First-principles data

With r2SCAN, we obtain for monoclinic Fe2 Ni3 Pt5 (space group C2/m, No. 12) (remark: doubtful: it includes the strain energy of another functional's geometry) a formation energy per atom of -0.18 eV per atom.

Calculations on trigonal Bi1 Ge1 Li1 Se3 (space group P3m1, No. 156) with MACE-MPA-0 (machine-learned potential) yield a formation energy per atom of -0.56 eV per atom.

Calculations on monoclinic Al4 Ba1 O7 (space group C2/c, No. 15) with WC (remark: doubtful: it includes the strain energy of another functional's geometry) yield a formation energy per atom of -3.08 eV per atom.

With PET-OMat-S (machine-learned potential), we obtain for Sc4Si2N (space group I4/mmm) a formation energy per atom of -1.02 eV per atom.